Calculated properties

TiTa4NbGe3 (R3) | HSE06 (remark: doubtful: the cell and its end members may not have kept one structure) | ΔE_mix vs. R3 TiNb5Ge3 and R3 TiTa5Ge3 3.211 meV per atom
TiTa3Nb2Ge3 (R3) | PBEsol (remark: doubtful: the cell and its end members may not have kept one structure) | ΔE_mix vs. R3 TiNb5Ge3 and R3 TiTa5Ge3 2.516 meV per atom